According to harmonic transition-state theory on RPBE//rev-vdW-DF2, the decomposition of surface-bound CH3C(CH2)C(CH3)CH2O to surface-bound CH3C(CH2)C(CH3)CHO and hydrogen adatom on Ru(10-15) has a log10 of the forward rate constant in s⁻¹ (200 °C) of 5.7, a log10 of the forward rate constant in s⁻¹ (300 °C) of 7.0, a log10 of the forward rate constant in s⁻¹ (400 °C) of 8.0 and a log10 of the backward rate constant in s⁻¹ (300 °C, per site at unit coverages) of -0.4.
According to harmonic transition-state theory on rev-vdW-DF2, SiO* → O* + Si* on Al-terminated θ-CuAl2(001) (remark: this method missed its lab check on barriers) has a log10 of the forward rate constant in s⁻¹ (200 °C) of 8.0, a log10 of the forward rate constant in s⁻¹ (300 °C) of 8.9, a log10 of the forward rate constant in s⁻¹ (400 °C) of 9.5, a log10 of the backward rate constant in s⁻¹ (300 °C, per site at unit coverages) of -1.9 and a log10 of the reaction probability per collision from the gas (300 °C) of 0.0.
According to harmonic transition-state theory on RPBE//rev-vdW-DF2, the splitting of surface-bound TiF4 into adsorbed TiF3 and one fluorine adatom on the silicon-terminated (111) face of C54-structure TiSi2 precovered with 8.8 extra silicon atoms per square nanometer (1.36 nm² cell) (remark: DFT didn't follow the whole path; the saddle is mainly another motion than the bond's breaking; the reactant is unbound in this method, so this means little) has a log10 of the forward rate constant in s⁻¹ (200 °C) of 3.2, a log10 of the forward rate constant in s⁻¹ (300 °C) of 4.7 and a log10 of the forward rate constant in s⁻¹ (400 °C) of 5.7.
According to harmonic transition-state theory on optB88-vdW//rev-vdW-DF2, the reaction TiCpCl3* + SiH3* → TiCpCl2* + SiH3Cl* on Si-terminated TiSi(210) (axes b < c < a) (remark: the same calculation in rev-vdW-DF2 missed its lab check on barriers) has a log10 of the forward rate constant in s⁻¹ (200 °C, per site at unit coverages) of 9.6, a log10 of the forward rate constant in s⁻¹ (300 °C, per site at unit coverages) of 10.1, a log10 of the forward rate constant in s⁻¹ (400 °C, per site at unit coverages) of 10.4 and a log10 of the backward rate constant in s⁻¹ (300 °C, per site at unit coverages) of 8.7.
According to harmonic transition-state theory on RPBE//rev-vdW-DF2, the ligand detachment step on Al3Ta(110) with Al termination (Ta(CH3C(CH2)CH3)(CH3)3Cl* → Ta(CH3)3Cl* + CH3C(CH2)CH3*) has a log10 of the forward rate constant in s⁻¹ (200 °C) of 11.3, a log10 of the forward rate constant in s⁻¹ (300 °C) of 11.7, a log10 of the forward rate constant in s⁻¹ (400 °C) of 11.9 and a log10 of the backward rate constant in s⁻¹ (300 °C, per site at unit coverages) of -3.7.
At the harmonic transition-state theory on rev-vdW-DF2 level, AlH(CH3)2I* → Al(CH3)2I* + H* on the Al-terminated Al3Ti(110) surface (remark: this method missed its lab check on barriers; a bond is so stretched that an adsorbate may be little more than its pieces) shows a log10 of the forward rate constant in s⁻¹ (200 °C) of 11.2, a log10 of the forward rate constant in s⁻¹ (300 °C) of 11.4 and a log10 of the forward rate constant in s⁻¹ (400 °C) of 11.5.
According to harmonic transition-state theory on rev-vdW-DF2, *HCO → *CO + *H on the Al/Ir-terminated IrAl(110) facet (remark: this method missed its lab check on barriers) has a log10 of the forward rate constant in s⁻¹ (200 °C) of 5.7, a log10 of the forward rate constant in s⁻¹ (300 °C) of 7.1, a log10 of the forward rate constant in s⁻¹ (400 °C) of 8.0 and a log10 of the backward rate constant in s⁻¹ (300 °C, per site at unit coverages) of -5.0.
According to harmonic transition-state theory on rev-vdW-DF2, the reaction MoI4* + SiCl3* → MoI3* + SiCl3I* on Si-terminated hexagonal MoSi2(10-11) (remark: this method missed its lab check on barriers; the surface itself rearranges; close to its periodic image, so may depend on the cell's size; only an estimate, as no saddle converged; further bonds break past the saddle) has a log10 of the forward rate constant in s⁻¹ (200 °C, per site at unit coverages) of 6.4, a log10 of the forward rate constant in s⁻¹ (300 °C, per site at unit coverages) of 7.5, a log10 of the forward rate constant in s⁻¹ (400 °C, per site at unit coverages) of 8.3 and a log10 of the backward rate constant in s⁻¹ (300 °C, per site at unit coverages) of 11.8.
According to harmonic transition-state theory on RPBE//rev-vdW-DF2, the H-elimination step cyclo[C(CHCH3)CHCHCHCH]* → cyclo[C(CHCH2)CHCHCHCH]* + H* on an Ir(211) slab has a log10 of the forward rate constant in s⁻¹ (200 °C) of 8.1, a log10 of the forward rate constant in s⁻¹ (300 °C) of 8.8, a log10 of the forward rate constant in s⁻¹ (400 °C) of 9.3, a log10 of the backward rate constant in s⁻¹ (300 °C, per site at unit coverages) of 3.6 and a log10 of the reaction probability per collision from the gas (300 °C) of 0.0.
According to harmonic transition-state theory on optB88-vdW//rev-vdW-DF2, the reaction CH2CHC(O)CHCHCHC* + O* → CH2CHC(O)CHCCHC* + OH* on the Rh(111) surface (remark: the same calculation in rev-vdW-DF2 missed its lab check on barriers) has a log10 of the forward rate constant in s⁻¹ (200 °C, per site at unit coverages) of -2.1, a log10 of the forward rate constant in s⁻¹ (300 °C, per site at unit coverages) of 0.6, a log10 of the forward rate constant in s⁻¹ (400 °C, per site at unit coverages) of 2.6 and a log10 of the backward rate constant in s⁻¹ (300 °C, per site at unit coverages) of 3.3.
According to harmonic transition-state theory on rev-vdW-DF2, CH3* -> CH2* + H* on IrSi(011) with Si termination, in the b < a < c setting (remark: this method missed its lab check on barriers) has a log10 of the forward rate constant in s⁻¹ (200 °C) of 1.6, a log10 of the forward rate constant in s⁻¹ (300 °C) of 3.5, a log10 of the forward rate constant in s⁻¹ (400 °C) of 4.8 and a log10 of the backward rate constant in s⁻¹ (300 °C, per site at unit coverages) of 8.9.
At the harmonic transition-state theory on optB88-vdW//rev-vdW-DF2 level, scission of surface-bound CH3CCH2N(CH3)CH3 into surface-bound N(CH3)2 and CH3CCH2 on the Ni/Si termination of NiSi(111) (remark: the same calculation in rev-vdW-DF2 missed its lab check on barriers) shows a log10 of the forward rate constant in s⁻¹ (200 °C) of 5.4, a log10 of the forward rate constant in s⁻¹ (300 °C) of 7.0, a log10 of the forward rate constant in s⁻¹ (400 °C) of 8.1 and a log10 of the backward rate constant in s⁻¹ (300 °C, per site at unit coverages) of -4.8.
According to harmonic transition-state theory on rev-vdW-DF2, the dissociation of Al(N(CH3)2)2(acac)* into Al(N(CH3)2)(acac)* and N(CH3)2* on Al/Rh-terminated RhAl(110) (acac: acetylacetonate) (remark: this method missed its lab check on barriers) has a log10 of the forward rate constant in s⁻¹ (200 °C) of 10.3, a log10 of the forward rate constant in s⁻¹ (300 °C) of 11.1, a log10 of the forward rate constant in s⁻¹ (400 °C) of 11.6, a log10 of the backward rate constant in s⁻¹ (300 °C, per site at unit coverages) of 5.7 and a log10 of the reaction probability per collision from the gas (300 °C) of 0.0.
According to harmonic transition-state theory on r²SCAN+rVV10//rev-vdW-DF2, the reaction CoCp(CO)2* → Co(CO)2* + (Cp)* on Co/Si-terminated CoSi2(110) (remark: the same calculation in rev-vdW-DF2 missed its lab check on barriers; it probably has a faster way to split) has a log10 of the forward rate constant in s⁻¹ (200 °C) of 10.5, a log10 of the forward rate constant in s⁻¹ (300 °C) of 11.0, a log10 of the forward rate constant in s⁻¹ (400 °C) of 11.4, a log10 of the backward rate constant in s⁻¹ (300 °C, per site at unit coverages) of 5.7 and a log10 of the reaction probability per collision from the gas (300 °C) of 0.0.
At the harmonic transition-state theory on rev-vdW-DF2 level, scission of surface-bound SiH3SiH2 into surface-bound SiH3 and SiH2 on Mo(110) (remark: this method missed its lab check on barriers; the saddle is mainly another motion than the bond's breaking; further bonds break past the saddle) shows a log10 of the forward rate constant in s⁻¹ (200 °C) of 9.3, a log10 of the forward rate constant in s⁻¹ (300 °C) of 9.8, a log10 of the forward rate constant in s⁻¹ (400 °C) of 10.1 and a log10 of the backward rate constant in s⁻¹ (300 °C, per site at unit coverages) of -5.0.
At the harmonic transition-state theory on optB88-vdW//rev-vdW-DF2 level, Ru(C2H4)F4* → RuF4* + C2H4* on Al-terminated RuAl(100) (remark: the same calculation in rev-vdW-DF2 missed its lab check on barriers; only an estimate, as no saddle converged) shows a log10 of the forward rate constant in s⁻¹ (200 °C) of 4.8, a log10 of the forward rate constant in s⁻¹ (300 °C) of 6.6, a log10 of the forward rate constant in s⁻¹ (400 °C) of 7.9 and a log10 of the backward rate constant in s⁻¹ (300 °C, per site at unit coverages) of 8.0.
At the harmonic transition-state theory on r²SCAN+rVV10//rev-vdW-DF2 level, the dissociation of adsorbed Ta(NH2)Cl5 to adsorbed TaCl5 and NH2 on N-terminated ε-TaN(10-11) (remark: the same calculation in rev-vdW-DF2 missed its lab check on barriers; further bonds break past the saddle) shows a log10 of the forward rate constant in s⁻¹ (200 °C) of 8.9, a log10 of the forward rate constant in s⁻¹ (300 °C) of 9.7, a log10 of the forward rate constant in s⁻¹ (400 °C) of 10.4 and a log10 of the backward rate constant in s⁻¹ (300 °C, per site at unit coverages) of -13.2.
According to harmonic transition-state theory on r²SCAN+rVV10//rev-vdW-DF2, the surface reaction AlCl(ads) → Al(ads) + Cl(ads) on W(110) (remark: the same calculation in rev-vdW-DF2 missed its lab check on barriers; DFT didn't follow the whole path) has a log10 of the forward rate constant in s⁻¹ (200 °C) of 6.9, a log10 of the forward rate constant in s⁻¹ (300 °C) of 7.8, a log10 of the forward rate constant in s⁻¹ (400 °C) of 8.5, a log10 of the backward rate constant in s⁻¹ (300 °C, per site at unit coverages) of 6.9 and a log10 of the reaction probability per collision from the gas (300 °C) of 0.0.
According to harmonic transition-state theory on optB88-vdW//rev-vdW-DF2, dissociation of adsorbed B2 into 2 adsorbed B atoms on Al/Sc-terminated Al3Sc(111) (remark: the same calculation in rev-vdW-DF2 missed its lab check on barriers; the surface itself rearranges; an adsorbed atom has sunk below the surface; the saddle has no imaginary mode on a rigid slab) has a log10 of the forward rate constant in s⁻¹ (200 °C) of -15.0, a log10 of the forward rate constant in s⁻¹ (300 °C) of -10.0, a log10 of the forward rate constant in s⁻¹ (400 °C) of -6.6 and a log10 of the backward rate constant in s⁻¹ (300 °C, per site at unit coverages) of -3.1.
At the harmonic transition-state theory on RPBE//rev-vdW-DF2 level, the reaction Mo(N(CH3)2)3* → Mo(N(CH3)2)2* + N(CH3)2* on Mo/N-terminated β-Mo2N(001) (remark: the program warned about an electronic state) shows a log10 of the forward rate constant in s⁻¹ (200 °C) of 4.6, a log10 of the forward rate constant in s⁻¹ (300 °C) of 6.1, a log10 of the forward rate constant in s⁻¹ (400 °C) of 7.2 and a log10 of the backward rate constant in s⁻¹ (300 °C, per site at unit coverages) of 9.6.
According to harmonic transition-state theory on r²SCAN+rVV10//rev-vdW-DF2, the surface reaction Ti(CH3)Cl3(ads) + H(ads) → TiCl3(ads) + CH4(ads) on γ-TiAl(110), Al-terminated (remark: the same calculation in rev-vdW-DF2 missed its lab check on barriers; a much lower path may exist; the slab's lower magnetic state isn't used) has a log10 of the forward rate constant in s⁻¹ (200 °C, per site at unit coverages) of -2.9, a log10 of the forward rate constant in s⁻¹ (300 °C, per site at unit coverages) of 0.0 and a log10 of the forward rate constant in s⁻¹ (400 °C, per site at unit coverages) of 2.0.
According to harmonic transition-state theory on optB88-vdW//rev-vdW-DF2, the surface reaction PF(ads) → F(ads) + P(ads) on Co(0001) (remark: the same calculation in rev-vdW-DF2 missed its lab check on barriers) has a log10 of the forward rate constant in s⁻¹ (200 °C) of 6.0, a log10 of the forward rate constant in s⁻¹ (300 °C) of 7.2, a log10 of the forward rate constant in s⁻¹ (400 °C) of 8.1 and a log10 of the backward rate constant in s⁻¹ (300 °C, per site at unit coverages) of 5.5.
According to harmonic transition-state theory on optB88-vdW//rev-vdW-DF2, the reaction (EtCp)* → cyclo[C(CHCH3)CHCHCHCH]* + H* on Si-terminated NiSi2(111) (remark: the same calculation in rev-vdW-DF2 missed its lab check on barriers) has a log10 of the forward rate constant in s⁻¹ (200 °C) of 5.1, a log10 of the forward rate constant in s⁻¹ (300 °C) of 6.3, a log10 of the forward rate constant in s⁻¹ (400 °C) of 7.2 and a log10 of the backward rate constant in s⁻¹ (300 °C, per site at unit coverages) of 3.5.
At the harmonic transition-state theory on r²SCAN+rVV10//rev-vdW-DF2 level, *CH3CCC(CH3)O → *CH3CCCCH3 + *O on the Al/Ni-terminated NiAl(110) facet (remark: the same calculation in rev-vdW-DF2 missed its lab check on barriers) shows a log10 of the forward rate constant in s⁻¹ (200 °C) of 4.4, a log10 of the forward rate constant in s⁻¹ (300 °C) of 5.9, a log10 of the forward rate constant in s⁻¹ (400 °C) of 6.9, a log10 of the backward rate constant in s⁻¹ (300 °C, per site at unit coverages) of 2.7 and a log10 of the reaction probability per collision from the gas (300 °C) of 0.0.